Calculated properties

[r2SCAN] orthorhombic disilicon dinitride oxide, Va_{N}-mediated As_{N} diffusion, singly positive (remark: Of the many placings with an O atom on a site of N, only 15 close ones were among the starts; Another path has a saddle only 0.04 eV above this one's top, with an r2SCAN gap of just 0.7 eV): ΔEm for migration in the (1 0 0) plane = 5.12 eV, energy at the top of the highest solute-atom jump = 4.29 eV, Em (3D, upper bound) = 7.38 eV
[r2SCAN] zircon-type ZrSiO4, Va_{O}-mediated S_{O} diffusion, net charge 0 (remark: only the highest hops were relaxed with spin polarisation): migration energy barrier E_mig (for transport at least along [1 1 -1]) = 3.90 eV